First-principles data

WBr5 adsorbate on a tetragonal WSi2(112) slab with Si termination and a pre-existing Cl adlayer of 6.4 atoms nm⁻², 1.24 nm² cell / RPBE//rev-vdW-DF2 (remark: the layer has a lower arrangement that the search missed; may include a further rebuilding of the surface; a rough estimate, and no saddle) / ΔE_pen of the molecule through the layer, relative to the free gas-phase molecule 2.70 eV
Al(CH3)3 adsorbed on Mo(110) precovered with 8.0 Cl per nm², 1.12 nm² cell / optB88-vdW//rev-vdW-DF2 (remark: a rough estimate, and no saddle; the path's top lies elsewhere) / ΔE_pen of the molecule through the layer, relative to the free gas-phase molecule 0.29 eV
TaI5 adsorbed on Si-terminated TaSi2(10-12) precovered with 3.9 N(CH3)2 per nm², 1.53 nm² cell / optB88-vdW//rev-vdW-DF2 (remark: a rough estimate, and no saddle) / ΔE_pen of the molecule through the layer, relative to the free gas-phase molecule 1.30 eV
AlH(CH3)2 adsorbed at 7.3 I nm⁻² precoverage on the Al-terminated γ-TiAl(110) surface, 1.37 nm² cell / optB88-vdW//rev-vdW-DF2 (remark: the layer has a lower arrangement that the search missed; the search may have missed a lower arrangement of the layer; may include a further rebuilding of the surface; a rough estimate, and no saddle; the path's top lies elsewhere) / ΔE_pen of the molecule through the layer, relative to the free gas-phase molecule 0.56 eV